Simulation summary

Formula  Space group  Functional  Electronic DOS in a window of about ±0.4 eV centered on the Fermi energy [states/eV per atom]
RuNi₃Al₄  #123  HSE06 hybrid DFT  0.264